Simulation summary

HISS predicts that ordered Mg0.5Zn0.5S(010) (space group Pnma, No. 62) (9.1 Å thick film) has a calculated band gap Eg of 3.89 eV. DFT-HSE06 predicts that Ge2MgSrZn2(11-20) (space group P-3m1, No. 164) (6.4 Å thick film) has a calculated band gap Eg of 0.00 eV. DFT-HSE06 predicts that ordered ZrNi2In0.5Ga0.5(10-10) (space group P-3m1, No. 164) (3.6 Å thick film) has a calculated band gap Eg of 0.00 eV. DFT-HSE06 gives RuRhAl2 (space group P4/mmm) a calculated band gap Eg of 0.00 eV.